crystal; space group; case; functional; remark; E_form [eV atom⁻¹]
AgCu₂; P3₁12, no. 151; -; hybrid DFT (HSE06); doubtful: it includes the strain energy of another functional's geometry; 0.1
GeTa₂; I4/mcm, no. 140; -; DFT (r2SCAN); -; -0.3
AgLi₂NaRb₄Te₄; I4̄2m, no. 121; -; DFT (PBEsol); -; -0.9
Br₄CdGe; C2/m, no. 12; -; r2SCAN+rVV10; -; -1.0
AgAu₅; P6̄2m, no. 189; -; TM; doubtful: it includes the strain energy of another functional's geometry; 0.0
In2Al2PAs3; Cmm2; -; hybrid DFT (HSE06); -; -0.5
FO₂STl; P2₁/m, no. 11; -; DFT (r2SCAN); -; -1.5
Ca₁₀InLi; P1̄, no. 2; -; DFT (PBEsol); -; -0.1
Ga2AlInAs2Sb2; C2/m; -; PET-OMAD-S (machine-learned potential); -; 0.0
Nb₅Ta₄; P3̄m1, no. 164; -; DFT (PBEsol); -; 0.0
PtSiY₂; P2₁/m, no. 11; -; hybrid DFT (HSE06); doubtful: it includes the strain energy of another functional's geometry; -1.2
BiIn₂SbZr₁₂; Fm3̄, no. 202; -; DFT (PBEsol); -; -0.3
B₂Ni₃Pd; Fmm2, no. 42; -; DFT (PBEsol); -; -0.2
NiPtS₄; P2/m, no. 10; nanosheet, 1L; MACE-MPA-0 (machine-learned potential); doubtful: it includes the strain energy of another functional's geometry; -0.3
Mg3TaPd4; P4/mmm; -; DFT (r2SCAN); -; -0.6
Al₂Ga₂N₃P; R3m, no. 160; -; DFT (r2SCAN); -; -0.8